{"formula": "Hf2As", "sg": "P-62m, no. 189", "xc": "r2SCAN+SOC", "E_f [eV per atom]": -0.8}
{"formula": "Sc6Zr3SO2", "sg": "C2/m, no. 12", "xc": "mBEEF", "E_f [eV per atom]": -1.3}
{"formula": "GeSiS3", "sg": "P21/c, no. 14", "case": "sheet, 1 monolayer", "xc": "rVV10", "E_f [eV per atom]": -0.5}
{"formula": "NbVAu", "sg": "Cmmm, no. 65", "xc": "PET-OMat-S (machine-learned potential)", "E_f [eV per atom]": 0.0}
{"formula": "TiIrAl2", "sg": "I-4m2, no. 119", "xc": "r2SCAN+SOC", "remark": "doubtful: it includes the strain energy of another functional's geometry", "E_f [eV per atom]": -0.7}
{"formula": "Mg2Zr2Ti", "sg": "I4/mmm, no. 139", "xc": "PET-MAD-S 1.6 (machine-learned potential)", "E_f [eV per atom]": 0.0}
{"formula": "Mn3Fe9Co2Ni", "sg": "Cm", "xc": "r²SCAN", "remark": "doubtful", "E_f [eV per atom]": 0.1}
{"formula": "Mg5HfAg4", "sg": "P4/mmm", "xc": "r2SCAN+SOC", "remark": "doubtful: it includes the strain energy of another functional's geometry", "E_f [eV per atom]": -0.1}
{"formula": "Hf2Nb2Ti3C7", "sg": "R-3m, no. 166", "xc": "optB88-vdW", "remark": "doubtful: it includes the strain energy of another functional's geometry", "E_f [eV per atom]": -0.9}
{"formula": "Hf2TaIr", "sg": "P4/mmm, no. 123", "xc": "HSE06", "remark": "doubtful: it includes the strain energy of another functional's geometry", "E_f [eV per atom]": -0.5}
{"formula": "BaSr2CaO4", "sg": "P4/mmm, no. 123", "xc": "LDA", "E_f [eV per atom]": -2.9}
{"formula": "Ta4Al5", "sg": "I4/mmm, no. 139", "xc": "r2SCAN-L", "remark": "doubtful: it includes the strain energy of another functional's geometry", "E_f [eV per atom]": -0.3}
{"formula": "RbLiRuF6", "sg": "P312, no. 149", "xc": "PBEsol", "E_f [eV per atom]": -2.3}
{"formula": "Mo2PtC", "sg": "P-3m1", "xc": "HSE06", "remark": "doubtful: it includes the strain energy of another functional's geometry", "E_f [eV per atom]": -0.2}
{"formula": "ZrCoGe", "sg": "Pnma, no. 62", "xc": "SOGGA", "remark": "doubtful: it includes the strain energy of another functional's geometry", "E_f [eV per atom]": -0.8}
{"formula": "Cs2PdH2", "sg": "Pnnm, no. 58", "xc": "PBEsol", "E_f [eV per atom]": -0.3}
{"formula": "MnFeSn4", "sg": "I422, no. 97", "xc": "PET-OMat-S (machine-learned potential)", "E_f [eV per atom]": 0.0}
{"formula": "ordered Sr0.5Ca0.5S2", "sg": "P4/nbm, no. 125", "xc": "HSE06", "E_f [eV per atom]": -1.5}
{"formula": "Fe5Ni6Cu", "sg": "Cmmm, no. 65", "xc": "SevenNet-l3i5 (machine-learned potential)", "E_f [eV per atom]": -0.1}
{"formula": "CoAu5In4", "sg": "Cm, no. 8", "xc": "HSE06", "remark": "doubtful: it includes the strain energy of another functional's geometry", "E_f [eV per atom]": 0.0}
{"formula": "K3Ag3As2", "sg": "R-3m", "xc": "TM", "E_f [eV per atom]": -0.3}
{"formula": "VRh", "sg": "P4/mmm", "xc": "PBEsol", "E_f [eV per atom]": -0.4}
{"formula": "Ga13CN", "sg": "R3m, no. 160", "xc": "r2SCAN+SOC", "E_f [eV per atom]": 0.1}
{"formula": "Sr2AlGeAs", "sg": "P21/m, no. 11", "xc": "r²SCAN", "E_f [eV per atom]": -0.8}
{"formula": "BeSiP2", "sg": "I-42d, no. 122", "xc": "HSE06", "E_f [eV per atom]": -0.5}
{"formula": "Ti2Co3NiSiGe3", "sg": "P1, no. 1", "xc": "PBEsol", "E_f [eV per atom]": -0.4}
{"formula": "TiVRuSn", "sg": "F-43m, no. 216", "xc": "LDA", "remark": "doubtful: it includes the strain energy of another functional's geometry", "E_f [eV per atom]": -0.3}
{"formula": "sodium tetrathioarsenate", "sg": "Pmn21, no. 31", "xc": "N12", "E_f [eV per atom]": -0.7}
{"formula": "CsRbSrSe2O8", "sg": "R3m", "xc": "AM05", "remark": "doubtful: it includes the strain energy of another functional's geometry", "E_f [eV per atom]": -1.3}
{"formula": "Hf2Nb2CN2", "sg": "Imm2, no. 44", "xc": "r²SCAN", "E_f [eV per atom]": -1.2}
{"formula": "NbAlC", "sg": "P4/nmm, no. 129", "xc": "BLYP", "remark": "doubtful: it includes the strain energy of another functional's geometry", "E_f [eV per atom]": -0.3}
{"formula": "SnHg3Mg4S6Te2", "sg": "I4mm, no. 107", "xc": "PET-OMat-S (machine-learned potential)", "E_f [eV per atom]": -0.6}